Computed values

| Compound | Space group | System | Method | Remark | Result |
|---|---|---|---|---|---|
| MoWPd4 | Pmmn | - | DFT (LDA) | - | electronic density of states near the Fermi level (within about 0.4 eV) 0.624 states/eV per atom |
| Ge6TaTi2 | No. 21 | - | r2SCAN+SOC | doubtful: it includes the strain energy of another functional's geometry | heat of formation -0.34 eV per atom |
| La2Rh3Zn(10-10) surface | No. 194 | film 9.6 angstroms in thickness | DFT-HSE06 | - | calculated bandgap 0.00 eV |
| BiFS(11-20) surface | No. 186 | film 6.0 angstroms in thickness | HISS | doubtful: it includes the strain energy of another functional's geometry | surface formation energy 0.39 J m-2 |
| Cl4KMgRb | No. 107 | substitutional bismuth impurity at the magnesium site, substituted fraction x = 1/5 | r2SCAN+D3(BJ) | - | total spin magnetic moment of the cell 1 μB; largest atomic spin magnetic moment 0.378 μB |
| Al3Ba2 | No. 2 | neutral missing aluminum atom (site 1 of 2), Ba-rich case, periodic cell with 30 atoms | r2SCAN+SOC | doubtful: it includes the strain energy of another functional's geometry | formation energy 0.52 eV |
| Cu3Al | P63/mmc | (0001) surface, 8.4 Å film | MGGAC | - | WF 4.87 eV |
| RuPt | P-6m2 | (11-20) surface, 5.5 Å film | DFT-r2SCAN | - | electronic density of states near the Fermi level (within about 0.2 eV) 1.520 states/eV per atom |
| Ir5Ti6W(010) surface | No. 65 | film 6.4 angstroms in thickness | SOGGA | - | electronic density of states near the Fermi level (within about 0.2 eV) 0.900 states/eV per atom |
| silver indium diselenide (AgInSe2) | No. 33 | (010) slab, film 8.5 angstroms in thickness | DFT-PBEsol | - | surface formation energy 0.30 J m-2 |
| GaIn2Zr | No. 123 | - | DFT-r2SCAN | - | electronic density of states near the Fermi level (within about 0.4 eV) 0.407 states/eV per atom |
| CSb2Sc4 | No. 139 | substitutional bismuth impurity at the antimony site, substituted fraction x = 1/10 | DFT-r2SCAN | - | cell parameter a 4.456 Å; c 14.83 Å; ⟨d⟩ from the doped site to its 9 NNs 3.147 Å; change in cell volume per atom 0.448 % |
| Al2Ga5InSb8 | No. 1 | neutral indium on the aluminum site (site 1 of 2), 32-atom simulation cell | DFT-r2SCAN | - | calculated HOMO-LUMO gap 0.175 eV |
| AlFe6Si5(001) surface | No. 71 | film 17.5 angstroms in thickness | DFT-PBEsol | - | surface formation energy 2.34 J m-2 |
| Ge2Ni2Zr | No. 129 | substitutional silicon impurity at the germanium site (5-fold site), substituted fraction x = 1/16 | rev-vdW-DF2 | doubtful: it includes the strain energy of another functional's geometry | ΔE_sub -0.75 eV |
| Al2Cu5Si(100) surface | No. 139 | film 9.4 angstroms in thickness | optB86b-vdW | - | WF 4.66 eV |
| Ag2InMg2 | - | (100)-oriented slab, thickness ≈ 8 Å, indices referred to the ordered cell, Au substituted for the outermost Ag | DFT-PBEsol | - | WF 4.00 eV |
| MgIn12Sn3 | P4/mmm | neutral In vacancy (site 2 of 5), 32-atom cell | DFT-r2SCAN | - | maximum displacement of a host atom from its unrelaxed position 0.180 Å |
| GeHfNi(10-10) surface | No. 186 | film 14.0 angstroms in thickness | DFT-PBEsol | - | surface formation energy 2.44 J m-2 |
| ilmenite-type ZnSiO3 | R-3 | Ag substituting for Zn, 1 in 8 | DFT-r2SCAN | - | total spin magnetic moment of the cell 1 μB; largest atomic spin magnetic moment 0.457 μB |
| enargite AsCu3S4 | - | substitutional molybdenum impurity at the arsenic site, substituted fraction x = 1/4 | DFT-HSE06 | doubtful: a missing or small moment may come from starting with too little spin, or none | calculated HOMO-LUMO gap 0.000 eV |
| Ag3Pt | No. 221 | substitutional iron impurity at the platinum site, substituted fraction x = 1/8 | DFT-HSE06 | doubtful: the run may have ended in a false, metastable or unconverged electronic or spin state | electronic density of states near the Fermi level (within about 0.4 eV) 0.285 states/eV per atom; degree of spin polarisation around EF -29.56 % |
| Cu7Al6 | R-3m | - | EAM (force field) | - | incompressibility 103 GPa |
| HfCuAl5 | P4/mmm | Zn substituting for Cu, 1 in 4 | vdW-DF2 | - | electronic density of states near the Fermi level (within about 0.4 eV) 0.422 states/eV per atom |